Simulation summary

* ThNH (space group P4/nmm), (001) surface: r2SCAN meta-GGA (remark: may be polar) specific surface energy 2.13 J m⁻²